When TiW (Cmme, orthorhombic) is calculated with DFT-PBE, the density of states N(E) averaged over approximately E_F ± 0.2 eV is 1.391 states/eV per atom and the Fermi-surface average of v_F is 2.882 10⁵ m/s. We ran DFT-r2SCAN on Ag4CuInSn2 (Pm, monoclinic) ((010) plane strained biaxially by -3%) and found that its density of states N(E) averaged over approximately E_F ± 0.2 eV is 0.296 states/eV per atom and its average in-plane stress (σ_xx + σ_yy)/2 (tensile > 0) is -2.429 GPa. We ran PW91 on NaSb (P4/mmm, tetragonal) and found that its density of states N(E) averaged over approximately E_F ± 0.2 eV is 0.306 states/eV per atom and its Fermi-surface average of v_F is 11.68 10⁵ m/s. When KGeBiBr2 (P-6m2, hexagonal) (under an applied pressure of 1.5 GPa) is calculated with DFT-r2SCAN, the density of states N(E) averaged over approximately E_F ± 0.2 eV is 1.054 states/eV per atom. When MoSnTe4 (P3m1) is calculated with r2SCAN+rVV10, the density of states N(E) averaged over approximately E_F ± 0.2 eV is 0.543 states/eV per atom. When SnSi3C2Ge2 (Pm, monoclinic) (under +4.5% shear between [001] and [010]) is calculated with DFT-PBEsol, the density of states N(E) averaged over approximately E_F ± 0.2 eV is 0.254 states/eV per atom. We ran DFT-PBEsol on ordered W0.5Mo0.5 (Cmme, orthorhombic) and found that its density of states N(E) averaged over approximately E_F ± 0.2 eV is 0.549 states/eV per atom and its Fermi-surface average of v_F is 7.380 10⁵ m/s. We ran vdW-DF-C09 on MnNiH4 (Cmmm, orthorhombic) and found that its density of states N(E) averaged over approximately E_F ± 0.2 eV is 0.213 states/eV per atom, its spin polarization around the Fermi energy is -13.50 % and its largest single-site spin moment (m_max) is 3.022 μB.